Simulation summary

| Crystal | Space group | Functional | Energy relative to the Ima2 structure [meV/atom] |
|---|---|---|---|
| SrNbNO2 | P4mm | vdW-DF | 20.80 |